DFT results

We ran r²SCAN on Li3FeN2 [#64] and found that its density is 3.18 g/cm³, its formation energy ΔEcp relative to the most competing phases is 11 meV per atom and its cohesion energy is 3.72 eV per atom.
When ZrAg4As3 [#11] is calculated with r2SCAN+rVV10, the density is 8.54 g/cm³, the formation energy ΔEcp relative to the most competing phases is 103 meV per atom and the total DOS at the Fermi energy is 0.24 per eV per atom.
We ran r2SCAN+rVV10 on CuGa3P2S2 [#115] and found that its density is 4.30 g/cm³, its formation energy ΔEcp relative to the most competing phases is 15 meV per atom and its cohesion energy is 3.91 eV per atom.
When YPtTiTe5 [#2] is calculated with r2SCAN+rVV10, the density is 6.85 g/cm³, the formation energy ΔEcp relative to the most competing phases is 114 meV per atom, the cohesion energy is 4.35 eV per atom and the total DOS at the Fermi energy is 0.09 per eV per atom.
We ran r²SCAN on Sc3Ag [#74] and found that its density is 4.53 g/cm³, its formation energy ΔEcp relative to the most competing phases is 17 meV per atom, its cohesion energy is 3.86 eV per atom and its total DOS at the Fermi energy is 0.35 per eV per atom.
When half-Heusler VFeSb is calculated with r²SCAN, the density is 7.56 g/cm³, the formation energy ΔEcp relative to the most competing phases is 66 meV per atom, the cohesion energy is 4.09 eV per atom and the total DOS at the Fermi energy is 0.22 per eV per atom.
We ran r2SCAN+U on MnFe2TcO6 [#146] and found that its density is 5.62 g/cm³ and its formation energy ΔEcp relative to the most competing phases is 22 meV per atom.
We ran r2SCAN+U on CoF3 [#62] and found that its density is 3.91 g/cm³ and its formation energy ΔEcp relative to the most competing phases is -106 meV per atom. Experiment gives CoF3 (phase not stated) a density of 3.88 g/cm³ (hexagonal crystals).
When Ti2Ni3Bi3 [#43] is calculated with r2SCAN+rVV10, the density is 9.37 g/cm³, the formation energy ΔEcp relative to the most competing phases is 60 meV per atom, the cohesion energy is 4.28 eV per atom and the total DOS at the Fermi energy is 0.46 per eV per atom.
When La2YCuO5 [#157] is calculated with r²SCAN, the density is 5.45 g/cm³, the formation energy ΔEcp relative to the most competing phases is 30 meV per atom and the cohesion energy is 6.53 eV per atom.
When Mo4TcO14 [P3m1] is calculated with r2SCAN+U, the density is 3.76 g/cm³, the formation energy ΔEcp relative to the most competing phases is 50 meV per atom and the total DOS at the Fermi energy is 0.08 per eV per atom.
When MgTaO3 [Pbca] is calculated with r²SCAN, the density is 7.65 g/cm³, the formation energy ΔEcp relative to the most competing phases is 38 meV per atom and the cohesion energy is 6.59 eV per atom.
When Co2Sb2Se5 [#10] is calculated with r2SCAN+rVV10, the density is 6.50 g/cm³, the formation energy ΔEcp relative to the most competing phases is 44 meV per atom, the cohesion energy is 3.52 eV per atom and the total DOS at the Fermi energy is 0.19 per eV per atom.
We ran r²SCAN on Fe3CoNi4B4 [#39] and found that its density is 7.95 g/cm³, its formation energy ΔEcp relative to the most competing phases is 33 meV per atom, its cohesion energy is 5.41 eV per atom and its total DOS at the Fermi energy is 0.55 per eV per atom.
We ran r²SCAN on LaMn3AlN4 [P2/m] and found that its density is 5.93 g/cm³, its formation energy ΔEcp relative to the most competing phases is 42 meV per atom, its cohesion energy is 5.03 eV per atom and its total DOS at the Fermi energy is 0.15 per eV per atom.
When Fe2Ni2PdAs4 [#11] is calculated with r2SCAN+rVV10, the density is 8.17 g/cm³, the formation energy ΔEcp relative to the most competing phases is 89 meV per atom, the cohesion energy is 4.22 eV per atom and the total DOS at the Fermi energy is 0.47 per eV per atom.
When CdSnAs [#164] is calculated with r2SCAN+rVV10, the density is 5.85 g/cm³, the formation energy ΔEcp relative to the most competing phases is 56 meV per atom, the cohesion energy is 2.69 eV per atom and the total DOS at the Fermi energy is 0.09 per eV per atom.
We ran r2SCAN+U+rVV10 on MnSnVO6 [#18] and found that its density is 5.64 g/cm³, its formation energy ΔEcp relative to the most competing phases is 28 meV per atom and its total DOS at the Fermi energy is 0.05 per eV per atom.
We ran r²SCAN on Hf3N4 [#62] and found that its density is 12.19 g/cm³ and its cohesion energy is 7.26 eV per atom. Experimentally, Hf3N4 (cubic (c-Hf3N4), I-43d) has a density of 13.06 g/cm³.
When NiSb2Te5 [#12] is calculated with r2SCAN+rVV10, the density is 6.72 g/cm³, the formation energy ΔEcp relative to the most competing phases is 50 meV per atom, the cohesion energy is 3.00 eV per atom and the total DOS at the Fermi energy is 0.30 per eV per atom.
When Ta2MoN5 [#5] (without spin polarization) is calculated with r²SCAN, the density is 8.74 g/cm³ and the cohesion energy is 6.62 eV per atom.
We ran r²SCAN on TiIn2C [P4/nmm] and found that its density is 6.56 g/cm³, its formation energy ΔEcp relative to the most competing phases is 181 meV per atom, its cohesion energy is 4.58 eV per atom and its total DOS at the Fermi energy is 0.34 per eV per atom.
When Fe4Ge3 [P-3m1] is calculated with r²SCAN, the density is 7.47 g/cm³, the formation energy ΔEcp relative to the most competing phases is 35 meV per atom and the total DOS at the Fermi energy is 0.46 per eV per atom.
We ran r2SCAN+U on RbLiFe2O4 [P21] and found that its density is 3.88 g/cm³ and its formation energy ΔEcp relative to the most competing phases is 39 meV per atom.